Simulation summary

Calculations on HfSSe [P3m1] (+0.5% equibiaxial strain in (0001)) with PBE+D3(BJ) yield an E_strained − E_unstrained of 0.488 meV atom⁻¹ and a mean biaxial stress (tension positive) of 0.760 GPa. Calculations on NiWNb2Mo4 [P4/mmm] (+1.5% equibiaxial strain in (001)) with PET-MAD-S 1.6 (machine-learned potential) yield an E_strained − E_unstrained of 6.275 meV atom⁻¹ and a mean biaxial stress (tension positive) of 4.188 GPa. Calculations on MnFeNi6 [P4/mmm] (+0.5% equibiaxial strain in (001)) with MEAM (force field) yield an E_strained − E_unstrained of 0.424 meV atom⁻¹ and a mean biaxial stress (tension positive) of 1.201 GPa. With PET-OMAD-S+D3(BJ) (machine-learned potential), we obtain for BiSb5Te6 [P3m1] (+1% axial strain in the [11-20] direction) an E_strained − E_unstrained of 0.232 meV atom⁻¹ and a uniaxial stress (tension positive) of 0.245 GPa. Calculations on Hg5Se2Te3 [R3m] (+3% equibiaxial strain in (001)) with PBE yield an E_strained − E_unstrained of 12.38 meV atom⁻¹ and a mean biaxial stress (tension positive) of 1.816 GPa. With GFN1-xTB (tight binding), we obtain for ZB indium(III) arsenide (sheared by +6.75% between the [001] and [110] axes) an E_strained − E_unstrained of 7.530 meV atom⁻¹ and a σ_shear of 1.295 GPa. Calculations on SrBeTiPb2 [P4/nmm] (+1.5% (001) biaxial strain, out-of-plane dimension fixed) with PET-OMat-S (machine-learned potential) yield an E_strained − E_unstrained of 3.842 meV atom⁻¹ and a mean biaxial stress (tension positive) of 1.569 GPa. Calculations on magnesium silicon nitride [R3m] (+3% equibiaxial strain in (0001)) with SevenNet-0 (machine-learned potential) yield an E_strained − E_unstrained of 20.25 meV atom⁻¹ and a mean biaxial stress (tension positive) of 9.350 GPa.